elpasolite K2NaInF6 / r²SCAN / minimum In–F interatomic distance: 2.07 Å / minimum Na–F interatomic distance: 2.20 Å / minimum K–F interatomic distance: 3.02 Å
ordered Ga0.25Al0.75P (space group P-43m, No. 215) / r²SCAN (remark: signs depend on the cell's orientation) / second-order NLO tensor element d14: 22.3 pm/V
CaMoO3 (space group P2_1/c, No. 14) / r²SCAN+U / F_vib(50 K): 63 meV/atom / F_vib(100 K): 62 meV/atom / F_vib(200 K): 53 meV/atom / F_vib(298 K): 37 meV/atom / F_vib(600 K): -49 meV/atom / F_vib(1000 K): -219 meV/atom
AgZn2GaSe4 (space group Pm, No. 6) / r²SCAN / average on-site force constant of Ag: 65 N/m / average on-site force constant of Zn: 92 N/m / average on-site force constant of Ga: 137 N/m / average on-site force constant of Se: 130 N/m